| Crystal | System | Method | Remark | Result |
|---|---|---|---|---|
| mono-H-terminated Si(111), one H per top-layer Si | etch step (*Si)2SiF2 + HF(g) → (*Si)SiF3 + *SiH (HF breaking the Si-Si back bond; once the site has reacted with 1 HF), cell area 1.15 nm² | transition-state theory on r2SCAN+rVV10 | this method missed its lab check on barriers | log10 of the rate of crossing the barrier in s⁻¹ (from the gas at 1 Torr, per free site, 25 °C) -11.4; log10 of the rate of crossing the barrier in s⁻¹ (from the gas at 1 Torr, per free site, 250 °C) -5.5; log10 of the rate of crossing the barrier in s⁻¹ (from the gas at 1 Torr, per free site, 600 °C) -2.2; log10 of the rate constant of crossing the barrier in s⁻¹ (from the adsorbed state, 25 °C) -6.4; log10 of the rate constant of crossing the barrier in s⁻¹ (from the adsorbed state, 250 °C) 1.2 |
| α-cristobalite SiO2(101) with an F coverage of 4.9 nm⁻² | ligand transfer F* + HCl → Cl* + HF, which hands Cl to a top Si atom (originally bonded to 3 O and 1 F), cell area 1.63 nm² | transition-state theory on ωB97M-V//r2SCAN+rVV10 with a CCSD(T) cluster correction | r2SCAN+rVV10 missed its lab check on barriers | log10 of the rate of crossing the barrier in s⁻¹ (from the gas at 1 Torr, per free site, 150 °C) -19.8; log10 of the rate of crossing the barrier in s⁻¹ (from the gas at 1 Torr, per free site, 250 °C) -15.5; log10 of the rate of crossing the barrier in s⁻¹ (from the gas at 1 Torr, per free site, 350 °C) -12.6; log10 of the rate constant of crossing the barrier in s⁻¹ (from the adsorbed state, 150 °C) -13.2; log10 of the rate constant of crossing the barrier in s⁻¹ (from the adsorbed state, 250 °C) -8.6; log10 of the rate constant of crossing the barrier in s⁻¹ (from the adsorbed state, 350 °C) -5.5 |